## scission of surface-bound CH3CO into surface-bound CH3 and CO on Ru(10-11)
rev-vdW-DF2 results
remark: this method missed its lab check
activation energy from the adsorbed reactant: 1.04 eV